PET-OMat-S (machine-learned potential) predicts that zinc blende SiGe has a ΔE relative to the Pmma configuration of 6.577 meV/atom.